[r²SCAN+rVV10] RbAgScCl5 (C2/c, no. 15): Rb 4p orbital occupancy per atom = 6.0, DOS-weighted average of E − E_VBM over occupied Rb 4p states = -9.28 eV, Ag 4d orbital occupancy per atom = 9.9, DOS-weighted average of E − E_VBM over occupied Ag 4d states = -1.63 eV, Sc 3d orbital occupancy per atom = 1.5, Cl 3p orbital occupancy per atom = 5.6
[r²SCAN+rVV10 shifted to the HSE06 gap] Ba3CaTe4 (Cmmm, no. 65): theoretical E_onset − E_g = 0.41 eV, photon energy at which the direct absorption coefficient reaches 10 μm⁻¹ = 2.94 eV, 589 nm absorption coefficient due to k-conserving transitions = 0.00 per μm, η_max of an ideal 0.5 μm thick solar cell (direct transitions only) = 9.2 %